Relaxed structures from a DFT study of these cases:
- an O vacancy with added H near the interface of monoclinic HfO2(001) on amorphous SiO2
- an O vacancy near the interface of monoclinic HfO2(001) on amorphous SiO2

They can include metastable forms and reference structures, such as a clean host or a free molecule. Learned potentials proposed many of the starting structures, and made any amorphous part.

A periodic cell (HHf50O177Si39, charge +1), relaxed in r2SCAN:
267
Lattice="11.4649 0 0 0.1224 11.5557 0 0 0 26.6217" pbc="T T T"
O 0.542 4.052 0.033
O 10.48 1.815 0.086
O 2.877 8.61 0.102
O 7.936 8.827 0.128
O 3.438 11.282 0.099
O 1.157 6.71 0.186
O 6.116 4.129 0.283
O 2.772 2.254 0.514
O 0.586 9.284 0.514
O 7.447 0.224 0.616
O 9.664 5.262 0.552
Hf 5.673 11.377 0.669
O 5.442 6.974 0.786
Hf 3.526 6.745 0.957
Hf 9.991 8.994 0.974
Hf 0.769 2.203 1.201
Hf 7.733 4.473 1.204
Hf 9.117 0.766 1.385
Hf 4.705 3.159 1.372
Hf 0.129 5.559 1.567
Hf 2.395 10.066 1.558
O 3.578 4.854 1.744
Hf 6.81 7.974 1.677
O 1.175 0.281 1.779
O 8.285 2.667 1.784
O 5.829 9.707 1.892
O 10.629 7.337 2.009
O 5.458 1.419 2.36
O 7.74 6.14 2.447
O 10.119 10.667 2.401
O 0.901 3.748 2.525
O 3.277 8.33 2.585
O 10.796 1.724 2.72
O 8.603 8.645 2.739
O 6.282 4.003 2.799
O 1.673 6.263 2.806
O 3.833 10.938 2.805
O 10.331 5.1 3.235
O 8.132 0.534 3.281
O 3.539 2.825 3.252
O 1.235 9.708 3.304
O 5.892 7.566 3.51
Hf 0.311 11.528 3.644
Hf 7.116 2.265 3.658
Hf 2.599 4.59 3.678
Hf 9.486 6.943 3.704
Hf 4.817 9.321 3.756
Hf 3.95 1.023 4.033
Hf 10.834 3.322 4.122
Hf 6.314 5.662 4.142
Hf 1.756 7.9 4.139
Hf 8.649 10.281 4.096
O 1.913 0.762 4.409
O 4.31 5.386 4.44
O 8.827 3.017 4.482
O 6.636 10.016 4.462
O 11.21 7.536 4.585
O 5.845 1.282 5.035
O 1.279 3.59 5.079
O 8.202 5.9 5.102
O 10.535 10.511 5.061
O 3.629 8.216 5.176
O 11.114 1.435 5.318
O 6.568 3.75 5.362
O 2.041 6.03 5.38
O 8.927 8.355 5.405
O 4.345 10.674 5.385
O 3.571 1.97 5.946
O 10.459 4.355 5.935
O 8.261 11.265 5.937
O 1.36 8.883 6.012
O 5.949 6.548 6.053
Hf 1.559 1.687 6.274
Hf 8.449 4.032 6.315
Hf 3.922 6.322 6.325
Hf 6.26 10.937 6.298
Hf 10.828 8.581 6.362
Hf 9.888 0.392 6.696
Hf 5.306 2.711 6.698
Hf 0.728 5.017 6.731
Hf 7.677 7.32 6.787
Hf 3.098 9.615 6.787
O 2.064 11.361 7.036
O 8.941 2.208 7.115
O 4.315 4.483 7.093
O 6.677 9.097 7.118
O 11.291 6.822 7.26
O 6.197 1.012 7.66
O 1.607 3.327 7.671
O 10.861 10.24 7.676
O 8.538 5.637 7.752
O 3.995 7.887 7.781
O 0.065 1.257 7.921
O 6.984 3.601 7.96
O 2.388 5.891 7.959
O 4.757 10.499 7.97
O 9.337 8.152 8.102
O 8.819 0.064 8.527
O 4.331 2.424 8.584
O 11.132 4.687 8.583
O 6.61 7.025 8.702
O 2.093 9.277 8.732
Hf 7.875 1.854 8.881
Hf 3.277 4.158 8.923
Hf 5.636 8.799 8.942
Hf 1.039 11.066 8.884
Hf 10.231 6.463 9.093
Hf 4.668 0.593 9.31
Hf 0.11 2.846 9.341
Hf 7.038 5.174 9.38
Hf 2.453 7.339 9.366
Hf 9.37 9.836 9.354
O 2.675 0.307 9.595
O 7.376 9.546 9.707
O 5.044 4.865 9.83
O 9.582 2.419 9.86
O 0.516 7.219 9.979
O 2.067 3.013 10.175
O 6.576 0.818 10.267
O 8.866 5.361 10.342
O 11.257 10.019 10.262
O 0.38 0.914 10.487
O 7.281 3.284 10.514
O 2.729 5.516 10.541
O 4.233 7.778 10.486
O 5.118 10.169 10.557
H 2.796 10.858 10.742
O 9.607 7.814 10.887
O 11.138 3.978 11.091
O 8.969 10.919 11.144
O 4.292 1.493 11.198
Hf 9.176 3.669 11.539
O 6.62 6.103 11.508
Hf 2.168 1.397 11.571
Hf 4.6 5.821 11.605
Hf 7.046 10.478 11.571
O 2.565 10.605 11.691
Hf 6.121 2.18 11.791
Hf 11.432 8.252 11.828
Hf 10.743 11.536 11.865
Hf 1.454 4.2 12.015
Hf 4.015 9.28 12.027
Hf 8.237 7.001 12.337
O 2.065 7.984 12.287
O 7.296 8.735 12.345
O 5.001 3.897 12.483
O 9.656 1.624 12.804
O 10.898 9.837 12.787
O 7.21 0.64 12.886
O 7.646 3.066 13.028
O 9.357 5.117 12.981
O 2.701 2.785 13.056
O 2.999 5.542 13.069
O 5.306 10.588 13.073
O 0.766 0.644 13.153
O 4.348 7.601 13.179
O 10.928 7.035 13.33
Si 2.801 7.084 13.482
Si 8.262 1.687 13.64
Si 4.138 3.121 13.648
O 0.401 4.558 13.622
O 4.99 1.684 13.735
Si 10.642 5.525 13.94
Si 5.082 0.102 14.301
O 8.204 7.044 14.331
O 1.601 9.944 14.285
Si 0.821 11.381 14.537
O 2.216 7.467 14.939
O 3.847 11.271 15.028
O 4.128 3.808 15.057
O 10.759 11.133 15.061
O 8.199 1.644 15.259
O 6.191 0.119 15.451
O 10.389 5.313 15.529
Si 1.596 8.862 15.506
O 8.95 9.227 15.58
O 1.469 0.455 15.832
Si 8.296 7.738 15.772
O 11.53 8.765 15.987
Si 10.341 9.887 16.035
Si 6.933 1.313 16.266
Si 2.897 11.167 16.332
O 6.831 7.829 16.43
O 6.015 2.643 16.467
Si 4.697 3.595 16.551
O 2.531 9.6 16.624
O 9.151 6.979 16.945
O 4.965 5.103 17.025
Si 10.312 5.862 17.052
O 3.51 2.92 17.405
O 0.252 6.544 17.484
O 10.228 10.448 17.525
O 3.445 0.293 17.614
O 7.29 0.739 17.724
O 4.637 7.693 17.685
Si 6.15 8.293 17.81
O 6.387 9.879 17.888
Si 4.262 6.151 18.046
O 2.677 5.968 18.115
O 10.036 4.75 18.239
Si 3.101 1.696 18.371
O 1.533 1.706 18.718
Si 1.256 6.394 18.738
Si 7.073 11.061 18.754
Si 10.086 10.628 19.113
O 6.716 7.688 19.221
O 8.493 10.68 19.449
O 10.748 0.417 19.519
O 4.924 5.766 19.462
O 1.397 7.775 19.552
O 4.036 1.791 19.668
Si 10.74 4.438 19.704
O 0.672 5.26 19.729
Si 0.412 1.508 19.88
O 10.799 9.398 19.893
O 5.95 11.389 19.862
O 11.07 2.891 19.985
Si 6.189 6.479 20.16
O 7.41 5.461 20.379
O 1.85 10.179 20.443
Si 0.786 8.945 20.464
Si 4.847 0.821 20.675
O 9.829 4.888 20.967
O 1.209 1.05 21.238
O 3.698 0.046 21.55
O 5.881 1.733 21.499
Si 8.362 5.005 21.605
O 5.588 6.878 21.624
Si 2.219 11.277 21.595
O 5.266 4.215 21.998
O 0.615 8.482 22.015
O 7.79 3.576 22.181
Si 6.277 3.005 22.385
Si 5.072 5.703 22.62
O 8.315 6.148 22.779
O 1.736 10.618 23.023
O 3.563 5.828 23.114
Si 0.776 9.325 23.389
O 6.053 2.459 23.906
O 6.002 5.762 23.946
O 10.792 9.78 23.93
Si 7.386 6.551 24.061
O 10.125 0.664 24.315
O 1.684 4.698 24.33
O 7.107 8.116 24.297
O 11.252 2.948 24.395
O 8.287 10.364 24.493
O 3.524 1.38 24.583
Si 3.204 5.154 24.553
O 1.354 8.397 24.585
O 10.674 5.455 24.758
Si 9.816 10.724 24.787
Si 4.792 2.397 24.89
O 4.094 3.843 24.923
Si 0.324 4.331 25.046
Si 11.087 1.579 25.188
Si 7.275 9.383 25.302
O 8.118 5.98 25.404
O 1.117 1.032 25.675
O 3.445 6.181 25.722
O 5.939 10.17 25.714
Si 9.683 6.177 25.801
Si 2.753 1.049 25.974
O 10.129 7.693 26.008
Si 1.379 8.196 26.182
O 5.202 1.793 26.364
O 9.979 10.734 26.411

A periodic cell (HHf50O177Si39, charge +3), relaxed in r2SCAN:
267
Lattice="11.4649 0 0 0.1224 11.5557 0 0 0 26.6217" pbc="T T T"
O 10.506 1.826 0.101
O 0.54 4.089 0.052
O 2.873 8.648 0.107
O 7.939 8.826 0.12
O 3.469 11.328 0.092
O 1.158 6.753 0.178
O 6.143 4.14 0.281
O 2.789 2.288 0.527
O 9.646 5.28 0.543
O 0.571 9.32 0.48
O 7.443 0.266 0.631
Hf 5.644 11.394 0.721
O 5.401 6.968 0.806
Hf 3.476 6.781 1.043
Hf 9.986 9.001 0.986
Hf 0.786 2.231 1.219
Hf 7.76 4.484 1.232
Hf 9.152 0.778 1.404
Hf 4.705 3.179 1.407
Hf 0.119 5.567 1.586
Hf 2.401 10.106 1.555
Hf 6.814 7.962 1.672
O 1.191 0.311 1.781
O 8.29 2.668 1.781
O 3.602 4.875 1.764
O 5.857 9.707 1.891
O 10.642 7.351 2.009
O 5.473 1.429 2.371
O 10.13 10.674 2.402
O 7.746 6.148 2.458
O 0.909 3.768 2.55
O 3.289 8.357 2.58
O 10.804 1.738 2.735
O 8.602 8.652 2.724
O 6.293 4.008 2.813
O 1.713 6.279 2.783
O 3.871 10.961 2.766
O 3.547 2.839 3.249
O 10.333 5.11 3.234
O 8.145 0.551 3.283
O 1.24 9.727 3.267
O 5.892 7.569 3.501
Hf 7.134 2.278 3.692
Hf 2.614 4.604 3.708
Hf 9.492 6.962 3.717
Hf 0.33 11.551 3.662
Hf 4.84 9.339 3.756
Hf 3.968 1.037 4.047
Hf 1.767 7.928 4.14
Hf 8.664 10.292 4.099
Hf 10.857 3.341 4.161
Hf 6.316 5.669 4.176
O 1.936 0.764 4.424
O 8.848 3.036 4.495
O 4.318 5.384 4.478
O 6.653 10.022 4.462
O 11.229 7.543 4.571
O 5.864 1.302 5.045
O 1.308 3.621 5.111
O 8.219 5.917 5.119
O 10.545 10.541 5.052
O 3.646 8.236 5.168
O 11.145 1.46 5.339
O 6.591 3.768 5.387
O 2.055 6.067 5.41
O 8.947 8.375 5.377
O 4.368 10.713 5.353
O 3.592 2.03 5.923
O 1.361 8.975 5.926
O 8.276 11.291 5.932
O 10.493 4.371 5.968
O 5.954 6.576 6.061
Hf 1.588 1.728 6.295
Hf 8.473 4.048 6.348
Hf 10.846 8.612 6.346
Hf 6.279 10.954 6.302
Hf 3.925 6.347 6.377
Hf 9.899 0.411 6.711
Hf 5.316 2.736 6.726
Hf 0.766 5.057 6.789
Hf 7.7 7.334 6.791
Hf 3.107 9.644 6.752
O 8.963 2.228 7.135
O 4.351 4.515 7.147
O 6.712 9.113 7.108
O 2.15 11.442 7.074
O 11.315 6.85 7.244
O 6.206 1.036 7.672
O 1.647 3.349 7.728
O 10.879 10.269 7.655
O 8.573 5.642 7.78
O 4.001 7.943 7.781
O 4.777 10.508 7.941
O 0.096 1.282 7.952
O 7.008 3.617 7.997
O 2.439 5.92 8.047
O 9.346 8.185 8.04
O 8.821 0.074 8.53
O 1.997 9.279 8.525
O 4.271 2.409 8.574
O 11.155 4.707 8.639
O 6.659 7.025 8.696
Hf 7.901 1.865 8.906
Hf 5.665 8.794 8.938
Hf 1.073 11.095 8.879
Hf 3.315 4.193 8.97
Hf 10.227 6.509 9.073
Hf 4.7 0.571 9.296
Hf 0.141 2.882 9.37
Hf 7.098 5.192 9.436
Hf 2.483 7.535 9.448
Hf 9.376 9.822 9.356
O 2.7 0.18 9.74
O 7.388 9.531 9.735
O 9.626 2.434 9.88
O 5.086 4.89 9.856
O 0.526 7.119 9.936
O 11.252 10.11 10.218
O 6.579 0.822 10.266
O 2.032 3.101 10.325
O 8.961 5.375 10.419
O 4.395 7.75 10.429
O 0.444 0.987 10.536
O 7.32 3.283 10.542
O 5.126 10.205 10.519
O 2.813 5.567 10.633
O 9.673 7.915 10.745
O 4.303 1.531 11.124
O 8.967 10.942 11.146
O 2.105 8.908 11.159
O 11.258 3.845 11.274
Hf 2.295 1.234 11.494
O 6.709 6.1 11.528
Hf 9.209 3.627 11.597
Hf 4.714 5.876 11.638
Hf 7.046 10.467 11.599
Hf 0.101 8.247 11.723
Hf 6.135 2.178 11.816
Hf 10.74 11.534 11.833
Hf 3.878 9.395 11.897
Hf 1.558 4.569 12.037
H 3.076 11.12 12.255
Hf 8.41 7.017 12.363
O 7.472 8.743 12.364
O 5.004 3.835 12.48
O 1.484 6.89 12.562
O 10.995 9.836 12.722
O 9.68 1.614 12.834
O 7.215 0.645 12.894
O 2.541 2.872 12.851
O 0.889 0.551 13.046
O 7.646 3.04 13.04
O 4.028 7.69 13.011
O 5.363 10.55 13.043
O 9.35 4.955 13.103
O 10.492 7.08 13.173
O 3.286 5.372 13.267
O 4.786 1.602 13.627
Si 3.995 3.103 13.566
Si 2.728 6.863 13.606
Si 8.275 1.672 13.669
O 0.486 4.817 13.655
Si 10.586 5.602 13.961
O 1.683 9.79 14.205
Si 5.045 0.06 14.264
O 8.082 6.978 14.348
Si 0.91 11.256 14.426
O 10.838 11.048 14.956
O 3.875 3.534 15.067
O 2.311 7.376 15.078
O 3.907 11.056 15.053
O 8.216 1.651 15.283
O 6.161 0.213 15.395
Si 1.639 8.787 15.521
O 8.972 9.175 15.498
O 10.414 5.41 15.551
O 1.533 0.397 15.694
Si 8.24 7.731 15.767
O 11.538 8.678 15.877
Si 10.373 9.823 15.949
Si 6.897 1.375 16.249
Si 2.918 11.129 16.323
O 5.999 2.727 16.389
O 6.781 7.92 16.397
Si 4.618 3.591 16.496
O 2.457 9.598 16.667
O 4.816 5.163 16.779
O 9.064 6.971 16.958
Si 10.273 5.904 17.092
O 10.276 10.404 17.432
O 3.552 2.979 17.527
O 3.443 0.333 17.567
O 0.179 6.621 17.562
O 4.579 7.717 17.627
O 7.199 0.794 17.717
Si 6.076 8.345 17.78
Si 4.219 6.156 17.923
O 6.282 9.936 17.87
O 2.637 5.983 18.087
O 10.013 4.748 18.231
Si 3.101 1.702 18.39
O 1.523 1.704 18.694
Si 7.037 11.086 18.727
Si 1.237 6.389 18.764
Si 10.09 10.602 19.023
O 6.657 7.723 19.174
O 4.981 5.691 19.27
O 8.491 10.662 19.32
O 10.749 0.39 19.439
O 1.408 7.74 19.617
O 4.01 1.733 19.704
Si 10.724 4.416 19.689
O 0.67 5.214 19.714
Si 0.392 1.492 19.841
O 10.793 9.378 19.824
O 5.986 11.391 19.913
O 11.028 2.862 19.959
Si 6.152 6.467 20.061
O 7.401 5.498 20.336
O 1.833 10.165 20.442
Si 0.76 8.941 20.455
Si 4.84 0.791 20.713
O 9.817 4.886 20.949
O 1.183 1.036 21.206
O 5.48 6.851 21.501
O 3.684 0.012 21.579
O 5.84 1.723 21.561
Si 8.345 5.036 21.561
Si 2.2 11.271 21.582
O 5.212 4.214 21.994
O 0.54 8.512 22.013
O 7.754 3.618 22.147
Si 6.256 3.03 22.379
Si 5.035 5.721 22.567
O 8.308 6.189 22.733
O 1.701 10.638 23.02
O 3.549 5.866 23.139
Si 0.753 9.344 23.378
O 6.083 2.544 23.932
O 5.987 5.824 23.88
Si 7.383 6.588 24.011
O 10.784 9.781 23.982
O 10.139 0.683 24.33
O 7.098 8.154 24.281
O 11.249 2.974 24.412
O 1.691 4.705 24.355
O 8.278 10.399 24.499
O 3.566 1.451 24.606
Si 3.2 5.185 24.564
O 1.363 8.41 24.561
O 10.684 5.485 24.76
Si 9.808 10.752 24.79
Si 4.832 2.467 24.915
O 4.117 3.912 24.988
Si 0.32 4.354 25.058
Si 11.104 1.599 25.195
Si 7.277 9.402 25.298
O 8.111 6.015 25.36
O 1.141 1.064 25.672
O 5.962 10.212 25.747
O 3.371 6.218 25.766
Si 9.666 6.191 25.785
Si 2.77 1.097 25.974
O 10.125 7.704 26.016
Si 1.389 8.239 26.154
O 5.239 1.849 26.391
O 9.935 10.763 26.43

A periodic cell (HHf50O177Si39, charge +3), relaxed in r2SCAN:
267
Lattice="11.4649 0 0 0.1224 11.5557 0 0 0 26.6217" pbc="T T T"
O 0.542 4.043 0.042
O 10.478 1.809 0.101
O 2.88 8.605 0.091
O 7.935 8.808 0.115
O 3.432 11.279 0.093
O 1.172 6.699 0.2
O 6.124 4.115 0.296
O 2.779 2.249 0.523
O 9.65 5.255 0.545
O 0.587 9.272 0.514
O 7.442 0.211 0.633
Hf 5.67 11.359 0.647
O 5.46 6.951 0.769
Hf 3.542 6.735 0.921
Hf 9.992 8.979 0.964
Hf 0.773 2.193 1.203
Hf 7.742 4.455 1.214
Hf 9.119 0.748 1.387
Hf 4.703 3.148 1.367
Hf 2.392 10.058 1.539
Hf 0.126 5.546 1.562
O 3.576 4.851 1.748
Hf 6.816 7.96 1.66
O 1.169 0.268 1.787
O 8.287 2.651 1.81
O 5.825 9.686 1.884
O 10.632 7.323 2.021
O 5.459 1.415 2.375
O 10.122 10.654 2.419
O 0.898 3.735 2.54
O 7.745 6.125 2.461
O 3.268 8.315 2.567
O 10.8 1.715 2.74
O 8.602 8.633 2.732
O 6.285 3.993 2.813
O 1.652 6.242 2.827
O 3.832 10.929 2.793
O 10.321 5.076 3.246
O 8.133 0.517 3.297
O 3.53 2.81 3.256
O 1.233 9.693 3.303
O 5.888 7.544 3.502
Hf 0.31 11.51 3.641
Hf 7.119 2.246 3.653
Hf 2.595 4.573 3.667
Hf 9.481 6.923 3.693
Hf 4.811 9.298 3.723
Hf 3.955 1.007 4.018
Hf 10.836 3.306 4.131
Hf 6.314 5.649 4.135
Hf 1.742 7.885 4.115
Hf 8.653 10.26 4.087
O 1.915 0.75 4.419
O 4.307 5.366 4.446
O 8.833 2.997 4.517
O 6.634 9.995 4.461
O 11.201 7.507 4.604
O 5.846 1.26 5.049
O 1.278 3.568 5.11
O 8.203 5.875 5.127
O 3.612 8.193 5.147
O 10.533 10.483 5.081
O 11.111 1.409 5.343
O 6.57 3.731 5.378
O 2.028 6.004 5.403
O 8.915 8.336 5.395
O 4.337 10.654 5.361
O 3.578 1.95 5.963
O 10.473 4.337 5.988
O 1.348 8.873 6.004
O 8.261 11.244 5.953
O 5.942 6.532 6.057
Hf 1.564 1.674 6.261
Hf 8.455 4.015 6.32
Hf 3.919 6.303 6.299
Hf 10.82 8.577 6.344
Hf 6.261 10.907 6.274
Hf 9.882 0.368 6.702
Hf 5.316 2.695 6.684
Hf 3.09 9.611 6.725
Hf 0.743 5.006 6.753
Hf 7.675 7.303 6.772
O 2.038 11.343 7.035
O 4.311 4.458 7.103
O 6.66 9.064 7.12
O 8.954 2.194 7.157
O 11.313 6.814 7.299
O 6.205 0.996 7.681
O 1.625 3.309 7.722
O 3.957 7.904 7.721
O 10.853 10.23 7.702
O 8.565 5.626 7.797
O 4.744 10.484 7.933
O 0.062 1.25 7.958
O 6.994 3.595 7.984
O 2.429 5.867 7.985
O 9.32 8.16 8.063
O 8.794 0.04 8.558
O 4.343 2.417 8.601
O 11.174 4.678 8.708
O 6.616 6.996 8.702
O 2.06 9.265 8.721
Hf 7.881 1.836 8.892
Hf 3.296 4.113 8.904
Hf 5.572 8.725 8.914
Hf 1.047 11.042 8.867
Hf 10.222 6.48 9.076
Hf 4.709 0.556 9.244
Hf 2.456 7.37 9.324
Hf 0.115 2.807 9.353
Hf 7.08 5.162 9.395
Hf 9.308 9.793 9.358
O 2.68 0.339 9.549
O 7.292 9.521 9.746
O 5.04 4.877 9.825
O 9.597 2.375 9.924
O 0.512 7.192 10.046
O 6.577 0.821 10.32
O 2.02 2.986 10.297
O 4.247 7.599 10.314
O 11.205 10.02 10.288
O 8.943 5.318 10.407
O 0.416 0.886 10.534
O 7.278 3.289 10.531
O 5.06 10.21 10.487
O 2.671 5.473 10.552
O 9.543 7.882 10.754
H 4.167 10.236 10.904
O 4.295 1.435 11.169
O 8.898 10.912 11.198
O 11.25 3.68 11.341
Hf 2.297 1.107 11.443
Hf 4.659 5.964 11.517
O 6.657 6.099 11.52
Hf 9.186 3.63 11.582
Hf 6.983 10.407 11.582
Hf 11.332 8.343 11.748
Hf 6.08 2.234 11.784
Hf 10.552 0.004 11.86
Hf 1.59 4.386 11.927
O 2.845 10.694 11.869
O 4.9 3.856 12.448
Hf 8.291 7.019 12.405
O 7.434 8.754 12.437
O 1.773 7.92 12.491
O 10.987 9.934 12.836
O 9.559 1.507 12.937
O 2.519 2.799 12.883
O 7.609 3.028 13.024
O 3.114 5.553 13.046
O 6.998 0.632 13.146
O 0.795 0.653 13.12
O 9.445 4.95 13.072
O 5.386 10.545 13.106
O 10.402 7.224 13.207
O 4.166 7.768 13.173
Hf 3.522 9.685 13.305
O 0.632 5.338 13.363
Si 2.698 7.037 13.509
Si 3.97 3.102 13.572
O 4.8 1.664 13.691
Si 8.179 1.691 13.763
Si 10.624 5.719 13.886
Si 5.339 0.191 14.227
O 1.669 9.94 14.344
O 8.058 6.901 14.375
Si 0.829 11.433 14.524
O 3.992 11.044 14.912
O 3.855 3.667 15.03
O 2.295 7.511 15.036
O 10.838 11.147 15.16
O 8.137 1.746 15.376
O 9.004 9.148 15.442
O 10.583 5.397 15.466
O 6.103 0.274 15.615
Si 1.61 8.85 15.649
O 1.644 0.534 15.682
Si 8.278 7.696 15.753
O 11.54 8.775 16.016
Si 10.309 9.864 16.044
Si 3.018 11.228 16.272
Si 6.858 1.482 16.403
O 5.938 2.82 16.449
Si 4.566 3.705 16.492
O 6.855 7.903 16.454
O 4.785 5.276 16.737
O 2.55 9.702 16.669
O 9.172 6.939 16.889
Si 10.383 5.882 17.021
O 3.624 0.464 17.432
O 3.491 3.086 17.517
O 0.285 6.608 17.489
O 10.073 10.359 17.53
O 4.654 7.813 17.673
Si 6.181 8.383 17.833
O 7.178 0.912 17.865
Si 4.277 6.249 17.941
O 6.447 9.967 17.873
O 2.703 6.089 18.142
O 10.11 4.742 18.166
Si 3.158 1.753 18.36
O 1.592 1.591 18.662
Si 1.27 6.448 18.767
Si 7.044 11.14 18.82
Si 10.048 10.645 19.123
O 5.08 5.71 19.224
O 6.736 7.751 19.227
O 10.776 0.42 19.402
O 8.475 10.793 19.499
O 1.366 7.828 19.57
O 4.062 1.768 19.669
Si 10.779 4.432 19.657
O 0.694 5.282 19.715
Si 0.444 1.486 19.821
O 11.143 2.889 19.876
O 10.762 9.432 19.916
O 5.888 11.323 19.921
Si 6.221 6.467 20.079
O 7.454 5.479 20.333
Si 0.75 8.982 20.495
O 1.825 10.204 20.465
Si 4.83 0.809 20.723
O 9.845 4.842 20.91
O 1.182 1.066 21.216
O 5.903 1.705 21.507
O 5.507 6.823 21.497
O 3.661 0.08 21.599
Si 8.386 5 21.566
Si 2.186 11.3 21.622
O 5.263 4.18 21.951
O 0.58 8.501 22.033
O 7.795 3.583 22.15
Si 6.29 2.997 22.373
Si 5.06 5.675 22.553
O 8.349 6.153 22.73
O 1.69 10.645 23.044
O 3.563 5.789 23.086
Si 0.752 9.334 23.411
O 6.067 2.467 23.9
O 6.02 5.774 23.854
Si 7.408 6.549 24.007
O 10.771 9.769 23.968
O 10.119 0.663 24.329
O 1.703 4.662 24.341
O 7.126 8.113 24.264
O 11.24 2.948 24.403
Si 3.22 5.139 24.536
O 8.271 10.38 24.506
O 3.529 1.388 24.583
O 1.348 8.391 24.585
O 10.7 5.46 24.761
Si 9.8 10.731 24.804
Si 4.808 2.395 24.888
O 4.123 3.847 24.941
Si 0.335 4.323 25.049
Si 11.082 1.581 25.196
Si 7.272 9.367 25.286
O 8.128 5.971 25.353
O 1.116 1.044 25.689
O 3.454 6.189 25.69
O 5.932 10.143 25.712
Si 9.681 6.165 25.785
Si 2.756 1.053 25.97
O 10.134 7.677 26.02
Si 1.381 8.182 26.179
O 5.21 1.78 26.363
O 9.965 10.735 26.432
